Simulation summary

tetragonal vanadium phosphide (V₃P) (space group P4₂/n, no. 86)
functional: rev-vdW-DF2
d_min(P-V): 2.356 Å
minimum V-V distance: 2.280 Å